Computed values

transition-state theory on rev-vdW-DF2//r²SCAN+rVV10 gives the reaction O-Hf(OMe)3* + H2O + H2O → O-Hf(OH)(OMe)2* + MeOH + H2O (co-reactant's ligand exchange; following O-H* + Hf(OMe)4 → O-Hf(OMe)3* + MeOH; the grafted Hf is bonded to one O and one OH of the surface) on α-cristobalite SiO2(101) with 4.9 single Si-OH groups per nm² (1.63 nm² simulation cell) (remark: r2SCAN+rVV10 missed its lab check on barriers; a lower path may exist; the products lie above the transition state) a log10 of the rate constant of crossing the barrier in s⁻¹ (from the adsorbed state, 100 °C) of 8.3, a log10 of the rate constant of crossing the barrier in s⁻¹ (from the adsorbed state, 200 °C) of 9.3, a log10 of the rate constant of crossing the barrier in s⁻¹ (from the adsorbed state, 300 °C) of 9.9 and a log10 of the rate constant of crossing the barrier in s⁻¹ (from the adsorbed state, 400 °C) of 10.4.
transition-state theory on HSE06-D3(BJ)//r²SCAN+rVV10 gives the reaction SH* → S* + H* (decomposition of an adsorbed fragment; the group's H moves to a surface Si atom that is two bonds from its site, and its S atom bonds to a surface Si atom that is two bonds from its site) at the two atoms of one dimer (Si-SH and Si-H) on otherwise clean Si(001)-(2×1) surface (2.36 nm² simulation cell) (remark: r2SCAN+rVV10 missed its lab check on barriers; a spin crossing wasn't calculated; its electronic state is in doubt) a log10 of the rate constant of crossing the barrier in s⁻¹ (from the start of the path, 400 °C) of 6.2, a log10 of the rate constant of crossing the barrier in s⁻¹ (from the start of the path, 600 °C) of 7.6, a log10 of the rate constant of crossing the barrier in s⁻¹ (from the start of the path, 800 °C) of 8.5 and a log10 of the rate constant of crossing the barrier in s⁻¹ (from the start of the path, 1000 °C) of 9.1.